Computed values

CaF2 [Fm-3m], interstitial H, charge -1, Oh symmetry, local vibrational mode: the only one, 3-fold degenerate; r²SCAN; H→D isotope shift of the defect's harmonic vibrational frequency: -262.1 cm^-1; harmonic H/D frequency ratio with the defect's H replaced by D: 1.376